Computed values

* α-cristobalite SiO2(101) with 4.9 single silanols per nm², loss peak (mostly the O-H stretch of hydrogen-bonded OH bonded to Si; the lower in wavenumber of 2 such) in the infrared difference spectrum (after less before, reacting groups only, field normal to the surface, 20 cm-1 line width) of the step Hf-O-H* + AlMe3 → Hf-O-AlMe2* + CH4 (earlier: HfCl4 binds at O-H and loses Cl as HCl, then H2O replaces the grafted group's Cl with OH, releasing HCl (three times)), 1.6 nm² cell: r²SCAN+rVV10 (remark: such values missed their lab check in r2SCAN+rVV10; the product may have lower forms) band position (harmonic approximation) 3331 1/cm
* gas-phase conversion of Ta(CH3O)(CH3)3Cl to Ta(CH3O)2(CH3)3 via protonolysis by CH3OH with release of HCl: transition-state theory with Eckart tunneling on ωB97M-V//ωB97X-D3(BJ) (remark: this method missed its lab check on rates) log10 of the fraction of collisions leading to reaction at 100 °C (high-pressure limit) -7.7, log10 of the fraction of collisions leading to reaction at 200 °C (high-pressure limit) -7.2, log10 of the fraction of collisions leading to reaction at 300 °C (high-pressure limit) -6.8, log10 of the fraction of collisions leading to reaction at 400 °C (high-pressure limit) -6.5
* SiO2-covered Si(001) (model #2), Si atom (bonded to 1 H at 1.50 Å, 2 O at 1.64 Å and 1 Si at 2.28 Å; bonded to the added H; 0.5 Å into the amorphous SiO2 from the interface) at interstitial H (charge 0; spin moment 1 μB; 0.1 Å into the Si from the interface) in a stack: PBEsol ΔSCF on HSE06 geometries (remark: atoms' shifts narrowly missed their lab check; one small model of the interface; the frozen core made Si's shifts 12% too large in test molecules) initial-state contribution to the Si 2p core-level shift relative to the same atom without the defect -0.34 eV, final-state term of ΔEB(Si 2p) relative to the same atom in the defect-free model 0.22 eV
* Ru (space group P6_3/mmc), cleavage along a (0001) plane doped with Ta at Ru sites, Γ_Ta = 7.9 nm⁻² (1 per 2 primitive 2D cells), cell charge q = 0, cleaved between atomic planes spaced by 2.13 Å: r2SCAN unrelaxed separation energy at an opening displacement of 0.25 Å 0.420 J m⁻², unrelaxed separation energy at an opening displacement of 0.45 Å 1.093 J m⁻², unrelaxed separation energy at an opening displacement of 0.59 Å 1.619 J m⁻², unrelaxed separation energy at an opening displacement of 0.65 Å 1.847 J m⁻², unrelaxed separation energy at an opening displacement of 0.9 Å 2.753 J m⁻², unrelaxed separation energy at an opening displacement of 1.4 Å 4.154 J m⁻²
* Ga-Zn-O in the amorphous phase (Ga:Zn at. ratio 2:1), Zn atom (bonded to 4 O at 1.94 to 2.03 Å), no defects, quench #3: HSE06 on r²SCAN geometries (remark: such values missed their lab check; a learned potential made the glass) zinc-67 quadrupolar coupling C_Q -19.6 MHz
* monoclinic ZrO2 (space group P21/c), Si on Zr's site next to Y on Zr's site, charge 0, spin 1/2, about C1 symmetry, nucleus: O with 3 Zr at 2.10 to 2.22 Å and 1 O at 2.18 Å, 2.18 Å from the atom with the most spin: r²SCAN on HSE06 geometries (remark: a lower, rearranged state exists) ¹⁷O CQ -6.03 MHz, N↑ − N↓ in the atom's Voronoi cell 0.354 electrons
* CH3F* → CH3* + F* on the Mo/Si-terminated (110) surface of tetragonal MoSi2: RPBE//rev-vdW-DF2 (remark: not checked against measurements) reaction energy with each species adsorbed separately -1.16 eV
* the reaction SiH3Cl* → SiH3* + Cl* on Si-terminated CoSi2(111) precovered with 9.9 Cl per nm², 1.12 nm² cell: r²SCAN+rVV10//rev-vdW-DF2 (remark: the same calculation in rev-vdW-DF2 missed its lab check on clean surfaces' barriers; the layer has a lower arrangement that the search missed; the saddle has no imaginary mode on a rigid slab; the layer rearranges into a higher form than its reference, and a lower one may exist; may include a further rebuilding of the surface; DFT didn't follow the whole path) apparent activation energy relative to the gas-phase reactant 3.05 eV
* Ge dangling bond (backed by two Ge and one Si) with added F near the interface of SiO2 on relaxed Si0.25Ge0.75(001), in the Si0.25Ge0.75, 0.5 Å away from interface 2: HSE06 (remark: one site in one model; the site was built around H, so may be tight; a lower structure may be missing; not checked against measurements) passivation reaction energy relative to F2 molecules, with the Fermi level at Si0.25Ge0.75 midgap (negative if exothermic) -3.79 eV, passivation reaction energy (negative if exothermic) from HF, releasing 1/2 H2, Fermi level at mid-gap of Si0.25Ge0.75 -0.88 eV
* amorphous 1:4:1 indium-gallium-zinc oxide, O atom (bonded to 2 Ga and 1 Zn; 3.43 Å from the defect) at interstitial H (charge -1; as H on metal; nearest metals Zn at 1.7 Å, In at 1.8 Å, Ga at 2.8 Å, Ga at 2.9 Å and Ga at 3.4 Å): LAK on r²SCAN geometries (remark: such values missed their lab check; a learned potential made the glass; usually not the lowest form at this charge) ¹⁷O quadrupolar coupling constant C_Q 4.91 MHz
* clean (10-10) surface of AlN, reaction Ga(C2H5)3(g) → Ga(C2H5)2* + C2H5* (dissociative adsorption; Ga(C2H5)2 goes to the N atom and C2H5 to the Al atom) at two top atoms that face each other across a trough (bare Al and bare N), surface supercell of 1.23 nm²: r²SCAN+rVV10 (remark: this method missed its lab check on barriers; a higher saddle may lie on the way) activation energy with respect to the adsorbed reactant 0.58 eV, ETS − E(separated reactants) -2.07 eV, activation energy for the back reaction 0.30 eV
* polar orthorhombic (Pca21) ZrO2 with Ge on 6.25% of the cation sites and Sn on 6.25% of the cation sites, stress-free, one quasi-random Zr28Ge2Sn2O64 cell: r²SCAN+rVV10 (remark: not checked against measurements; uncertain, as one strain is very soft) arithmetic mean of the Voigt and Reuss bulk moduli 164 GPa, shear modulus G (VRH) 81 GPa
* gas-phase ligand exchange WH2Cp2 + Al(C2H5)3 → WH(C2H5)Cp2 + AlH(C2H5)2: ωB97X-D3(BJ) first reactant's reacting W–H bond length 1.70 Å, Mayer bond order of the reacting W-H bond in the first reactant 0.90, Hirshfeld atomic charge on tungsten in reactant 1 0.17 e, internuclear distance of the reacting Al–C bond in the second reactant 1.96 Å, Mayer bond order of the reacting Al-C bond in the second reactant 1.03, Hirshfeld atomic charge q(Al) in the second reactant 0.57 e
* rutile SnO2 (space group P42/mnm), Ta on Sn's site next to a vacancy of Sn, charge -2, spin 1/2, about C1 symmetry, nucleus: O with 3 Sn at 2.07 to 2.08 Å, 2.63 Å from the atom with the most spin: HSE06 ¹⁷O isotropic hyperfine coupling constant -12.6 MHz, A_dip(¹⁷O) (A∥ = A_iso + 2A_dip) -11.2 MHz, ¹⁷O CQ 5.89 MHz, ηQ 0.10, N↑ − N↓ in the atom's Voronoi cell 0.059 electrons, l = 0 projected spin population in the atom's PAW sphere 0.002 electrons
* SiH3-SiH3/NH2O⁻ etch reaction (silicon cluster model, Si-Si bond breaking, aqueous), microsolvated by 3 extra waters, 1 mol/L etchant, associative route: DLPNO-CCSD(T)/CBS//B3LYP-D4 plus ωB97M-V/SMD solvation (remark: this method missed its lab check; the change with temperature is unreliable) log10 of the Eyring rate constant per bond (s⁻¹) at 80 °C and 1 M etchant 4.4
* otherwise Cl-passivated Si(001)-(2 × 1) surface, reaction P(SiH3)3(g) → P(SiH3)2* + SiH3* (dissociative adsorption) at the two atoms of one dimer (bare Si and bare Si), simulation cell of area 2.36 nm²: r²SCAN+rVV10 μz(TS) − μz(initial surface) per cell with z pointing out of the surface 0.47 e Å, Hirshfeld charge on the reacting P atom in the transition state -0.01 e, change in the cell's outward dipole with the products adsorbed, from the surface before the step 0.26 e Å
* cubic ZnS (F-43m) doped with Ga on 1.56% of the Zn sites (4.0×10²⁰ cm⁻³), periodic charge-neutral doping, pristine r2SCAN lattice constants, SOC not included: TASK on r²SCAN geometries (remark: not checked against measurements) shift of the valence band maximum on doping, referenced to the host atomic cores -0.007 eV, spectral weight PKm(k) of the valence band edge state 100 %, fraction of the valence band edge state on gallium 0.1 %, minority-minus-majority spin splitting of the valence band maximum (VBM) 0.007 eV
* amorphous Ga-Zn oxide (Ga:Zn = 5:1), Ga atom (bonded to 4 O; 3.51 Å from the defect) at interstitial H (charge -1; as H on metal; nearest metals Ga at 1.5 Å, Ga at 2.7 Å, Ga at 2.8 Å, Ga at 3.2 Å and Zn at 3.4 Å): r2SCAN (remark: such values missed their lab check; a learned potential made the glass; usually not the lowest form at this charge) ⁷¹Ga quadrupole coupling constant (C_Q) -13.3 MHz, asymmetry parameter η of the electric field gradient tensor 0.35
* o-HfO2 (space group Pca2_1), magnesium–tantalum defect pair (Mg_Hf–Ta_Hf), charge 0, spin 1/2, about C1 symmetry, nucleus: Hf with 7 O at 2.02 to 2.26 Å, 2.24 Å from the atom with the most spin: DD-PBE0 on HSE06 geometries (remark: this charge is never the stable one; the electron may be partly the host's own) N↑ − N↓ in the atom's Voronoi cell -0.010 electrons
* the product complex of the gas-phase protolysis Rh(EtCp)(chd) + N2H4 → Rh(NH2NH)(chd) + EtCpH, singlet; EtCpH: 1-ethylcyclopentadiene, chd: 1,3-cyclohexadiene: PW6B95-D3(BJ)//ωB97X-D3(BJ) (remark: not checked against measurements) H − H(separated reactants) at 298 K 115.3 kJ/mol
* β-Ga2O3, calcium–chlorine defect pair (Ca_Ga–Cl_O), charge +2, spin 1, on the Ga site with 4 O at a mean 1.84 Å and the O site with 3 Ga at a mean 1.91 Å, about C1 symmetry, nucleus: O with 3 Ga at 1.89 to 2.04 Å, 5.38 Å from the atom with the most spin: r²SCAN on HSE06 geometries (remark: in a test radical the isotropic part was over 25% off the all-electron value) ¹⁷O isotropic hyperfine coupling constant -39.5 MHz, A_dip(¹⁷O) (A∥ = A_iso + 2A_dip) -41.9 MHz
* (10-14) MgCl2 surface, reaction Mg(CH3COO)* + Cl* + CH3COOH(g) → Mg(CH3COO)2* + HCl(g) at a top Mg atom (originally bonded to 5 Cl), cell area 1.56 nm²: HSE06-D3(BJ)//r²SCAN+rVV10 (remark: not checked against measurements) reaction energy of the ligand's uptake -0.03 eV
* rutile TiO2 (space group P4_2/mnm), substitutional tungsten on the titanium site, spin magnetic moments of 0 and 1 μB in charge states +2 and +1, respectively: HISS (remark: depends on the cell's size; the host also self-traps holes; such barriers missed their lab check, and real ones can be far lower) classical hole capture barrier at charge +1 from the configuration coordinate diagram 1.27 eV
* gas-phase dissociative electron attachment e⁻ + Sn(OH)(Me-amd) → Sn(Me-amd) + OH⁻, Me-amd: N,N'-dimethylacetamidinato: CCSD(T)//ωB97X-D3(BJ) (remark: not checked against measurements) thermochemical reaction threshold ΔE(0 K) 2.19 eV
* step in which adsorbed RuF5 and adsorbed AlCl3 react to give adsorbed AlCl3F and adsorbed RuF4 on Al/Ru-terminated RuAl(110): optB88-vdW//rev-vdW-DF2 (remark: the same calculation in rev-vdW-DF2 missed its lab check; the path may rise further; only an estimate, as no saddle converged; further bonds break past the saddle) reaction barrier referenced to the separately adsorbed reactants 0.15 eV
* alpha-quartz GeO2, aluminum–vacancy defect pair (Al_Ge–Va_O), charge 0, spin 1/2, about C1 symmetry, nucleus: O with 2 Ge at 1.73 to 1.77 Å, 1.77 Å from the atom with the most spin: DD-PBE0 on HSE06 geometries ¹⁷O isotropic hyperfine coupling constant -104 MHz, A_dip(¹⁷O) (A∥ = A_iso + 2A_dip) -12.3 MHz, ¹⁷O CQ -8.01 MHz, N↑ − N↓ in the atom's Voronoi cell 0.080 electrons
* cleavage of SiHCl3* into SiCl3* + H* on a NbSi2(10-12) slab terminated by Si and pre-covered by 3.9 CH3O per nm², A = 1.53 nm²: optB88-vdW//rev-vdW-DF2 (remark: the same calculation in rev-vdW-DF2 missed its lab check on clean surfaces' barriers; the saddle is mainly another motion than the bond's breaking) apparent activation energy relative to the gas-phase reactant -0.40 eV
* wurtzite AlN with Sr on 25% of the cation sites and Sn on 25% of the cation sites, stress-free, one quasi-random Al24Sr12Sn12N48 cell, lowest unconstrained path found for polarization reversal in 48 formula units: r2SCAN (remark: not checked against measurements) polarization reversal barrier 39.2 meV per formula unit
* TiSi2O6 in the amorphous state, one Ar atom, at one cell's bottleneck, in a ring of 1 Ti, 7 Si and 8 O atoms, centred 1.75 Å from the nearest atom of the undisturbed glass, closest contact Ar to O 2.66 Å: r²SCAN on r²SCAN+rVV10 geometries (remark: not checked against measurements; a learned potential made the glass) activation energy for permeation, from the gas phase to the top of the easiest path through the glass 1.45 eV, percolation barrier for diffusion through the glass, measured from the deepest site 1.51 eV
* In-Zn-O in the amorphous phase (In:Zn at. ratio 5:1), O atom (bonded to 4 In at 2.13 to 2.28 Å), no defects, quench #3: HSE06 on r²SCAN geometries (remark: such values missed their lab check; a learned potential made the glass) ¹⁷O quadrupolar coupling constant C_Q 3.77 MHz
* a 2-atom Re cluster on Co(0001), lowest form found, unreacted with the surface: RPBE (remark: the same calculation in r2SCAN+rVV10 missed its lab check) −E_form per atom of the adsorbed cluster, relative to isolated adatoms (positive = stable) 0.75 eV, energy to remove one atom from the cluster as an isolated adatom 1.51 eV, energy per metal atom referenced to the bulk phase of the metal 2.45 eV, per-atom atomisation energy of the adsorbed cluster into gas-phase atoms, leaving the clean slab 4.59 eV
* a Ga vacancy with added H near the interface of SiO2 on the polar faces of GaN, 3.3 Å into the GaN from interface 1, the Ga face, (0001), of GaN against SiO2: HISS (remark: one site in one model; shallow levels aren't counted; the defect moves or rebonds away from this site; a broken-symmetry spin state) q(EF = E_VBM), GaN 4 e, favored charge state under n-type-limit conditions, EF = EC of GaN -2 e